Simulation summary

simple cubic Ge; vdW-DF; DOS near EF (about ±0.2 eV): 0.548 states/eV per atom; average Fermi velocity: 13.12 10⁵ m/s
WTiO4 (space group I-4m2), +1.5% biaxial strain in the (001) plane; DFT (PBE); DOS near EF (about ±0.2 eV): 0.398 states/eV per atom; strain energy Es: 9.715 meV atom⁻¹; mean in-plane normal stress in the tension-positive convention: 8.861 GPa
Ga4N3As (space group Pmm2), +0.75% shear strain between [010] and [100]; DFT (r2SCAN); DOS near EF (about ±0.2 eV): 0.077 states/eV per atom
MnO (space group P42/mmc); DFT (LDA) (remark: not the ground state); DOS near EF (about ±0.2 eV): 0.850 states/eV per atom; average Fermi velocity: 1.915 10⁵ m/s; spin polarization near the Fermi level: -59.90 %; maximum local spin moment: 2.726 μ_B; vs observed: MnO (Fm-3m): ordered moment 5 μB (for Mn, neutron diffraction)
PtNi3GeSi3 (space group Pm); WC; DOS near EF (about ±0.2 eV): 0.307 states/eV per atom
TaP (space group P-6m2), on the lattice of MoP; DFT (PBEsol); DOS near EF (about ±0.2 eV): 0.152 states/eV per atom; average Fermi velocity: 4.709 10⁵ m/s
CoCu2Al2 (space group R3m); MS2; DOS near EF (about ±0.2 eV): 0.511 states/eV per atom; spin polarization near the Fermi level: -15.40 %; maximum local spin moment: 1.503 μ_B
Ca2SbTaO6 (space group P4/mmm); SCAN; DOS near EF (about ±0.2 eV): 0.158 states/eV per atom
WPbS2Se2 (space group P3m1); r2SCAN+rVV10; DOS near EF (about ±0.2 eV): 0.551 states/eV per atom
Mn3Fe3GaBi (space group P-6m2), -3% uniaxial strain along [0001], other dimensions held; DFT (PBE); DOS near EF (about ±0.2 eV): 0.761 states/eV per atom; spin polarization near the Fermi level: 24.37 %; maximum local spin moment: 1.945 μ_B; strain energy Es: 10.22 meV atom⁻¹; σ_uniaxial (tensile > 0): -8.960 GPa
NiCu2Ag (space group P4/mmm); DFT (PBE) (remark: doubtful); DOS near EF (about ±0.2 eV): 0.527 states/eV per atom; average Fermi velocity: 4.908 10⁵ m/s
NaSrHg2 (space group Fm-3m); PBE+rVV10L; DOS near EF (about ±0.2 eV): 0.871 states/eV per atom; average Fermi velocity: 5.451 10⁵ m/s
WSiC2 (space group P3m1), +1% uniaxial strain along [11-20], other dimensions held; DFT (LDA); DOS near EF (about ±0.2 eV): 0.344 states/eV per atom
RhCo2 (space group P-3m1), +2% biaxial strain in the (0001) plane; DFT (PBEsol); DOS near EF (about ±0.2 eV): 1.148 states/eV per atom; spin polarization near the Fermi level: -6.35 %; maximum local spin moment: 1.715 μ_B; strain energy Es: 14.68 meV atom⁻¹; mean in-plane normal stress in the tension-positive convention: 9.261 GPa
IrCu2Al (space group R3m), at 2.5 GPa; WC; DOS near EF (about ±0.2 eV): 0.446 states/eV per atom
fcc Pt; DFT (PBE); DOS near EF (about ±0.2 eV): 1.887 states/eV per atom; average Fermi velocity: 4.047 10⁵ m/s; Hill-averaged shear modulus GH: 56.37 GPa; Young's modulus (Voigt–Reuss–Hill average): 157.2 GPa; single-crystal elastic constant C11: 307.9 GPa; single-crystal elastic constant C12: 219.3 GPa; vs observed: shear modulus 63.12 GPa (298 K, quasi-isotropic), Young's modulus 166 GPa (fcc), C11 346.7 GPa (cubic, single crystal), C12 250.7 GPa (single crystal, 300 K)